DFT results

r2SCAN+rVV10 run on La6Co2Pt in P-31m finished: mean Bader charge (La) = 0.81 e, mean Bader charge (Co) = -1.52 e, mean Bader charge (Pt) = -1.81 e
r²SCAN run on Fe8Ge2B3 in Pmmn finished: volume = 10.4 Å³ per atom
r²SCAN run on Ga2Cd3HgY3 in P-62m finished: colour CIELAB (L*) = 79, colour CIELAB (a*) = -1, colour CIELAB (b*) = -3, colour CIELAB (C*) = 3
r²SCAN run on Nb2TaTi8 in C2/m finished: formation energy = 0.08 eV per atom
r2SCAN+U+rVV10 run on SnMn2K3Cl9 in P-3m1 finished: hole mass (in the ab plane) = 1.1 m_e, hole mass (along c) = 6.5 m_e
r2SCAN+rVV10 run on La6As2Te3S in C2/m finished: bulk modulus = 67 GPa
r²SCAN run on Rh7La3As4 in C2/m finished: states at the Fermi level = 0.64 per eV per atom
r²SCAN run on AgY2NaS4 in Imma finished: electron density of states mass = 0.75 m_e, effective density of conduction states at 300 K = 1.6e+19 per cm³, distance to the next conduction band = 0.02 eV, hole mass = 0.71 m_e, hole density of states mass = 1.5 m_e, effective density of valence states at 300 K = 4.7e+19 per cm³